DFT results

| Compound | Symmetry | System | Theory | DOS within ~0.4 eV of E_F [states/eV per atom] |
|---|---|---|---|---|
| SnGe3 | R-3m | Al substituting for Sn, 1 in 8 | r2SCAN | 0.118 |